[r2SCAN+rVV10] hydroxylated α-quartz SiO2(10-10) with 7.6 vicinal silanols nm⁻², etch step (*O)SiF3 + HF(g) + NH3(g) → *OH + NH3(g) + SiF4(g) (HF breaking the last Si-O back bond, with NH3 as the proton's relay; once the site has reacted with 2 HF), 1.31 nm² cell: ΔE_ZPE of the transition state vs. separated reactants = 0.18 eV, vibrational zero-point energy of the separated products relative to that of the separated reactants = 0.07 eV
[r2SCAN+rVV10] Zn2SiO4 glass, reaction Si-O + H2 → Si-H + H-O of one molecule with one Si-O bond, at one 1.6 Å bond picked for a low transition state, with the attacked Si bonded to 4 O, and the leaving O to 1 Si and 1 Zn at an angle of 109° to the bond (remark: a learned potential made the glass; reducing the cations instead may be far more favourable; the highest of 2 saddles; rough, as the saddle's unstable mode wasn't resolved; a higher saddle may lie on the way): ZPE of the transition state minus that of the free gas and the empty glass = 0.17 eV
[r2SCAN+rVV10] InGaZnO4 glass, reaction In-O + H2 → In-H + H-O of one molecule with one In-O bond, at one 2.26 Å bond picked as typical, with the attacked In bonded to 6 O, and the leaving O to 2 Zn and 2 In at angles of 90°, 99° and 132° to the bond (remark: a learned potential made the glass; reducing the cations instead may be far more favourable): ZPE of the transition state minus that of the free gas and the empty glass = 0.15 eV
[r2SCAN+rVV10] borosilicate glass (BSG) with 4 B atoms per 15 Si atoms (Si30B8O72 cell), reaction Si-O + HCl → Si-Cl + H-O of one molecule with one Si-O bond, at one 1.62 Å bond picked as typical, with the attacked Si bonded to 4 O, and the leaving O to 2 Si at an angle of 130° to the bond (remark: the glass is a bond-switching model; the highest of 2 saddles; rough, as the saddle's unstable mode wasn't resolved): ZPE of the transition state minus that of the free gas and the empty glass = 0.14 eV
[r2SCAN+rVV10] SiO2 glass with six Si atoms per OH group (represented by Si36O75H6), reaction Si-OH + CH3OH → Si-OCH3 + H2O of one molecule with one Si-OH bond, at one 1.61 Å bond picked as typical, with the attacked Si bonded to 4 O, and the leaving O to 1 H and 1 Si at an angle of 127° to the bond (remark: the glass is a bond-switching model; the highest of 2 saddles; a higher saddle may lie on the way): ZPE of the transition state minus that of the free gas and the empty glass = -0.01 eV